DFT-HSE06 run on Al1 Ga5 N6 (#25) finished: calculated max. energy gap near E_F = 3.308 eV, calculated gap between the highest occupied and lowest unoccupied levels = 3.308 eV
DFT-r2SCAN run on Ca2 Mg1 Se3 (#71) finished: hole effective mass (harmonic mean over directions) = 0.468 m₀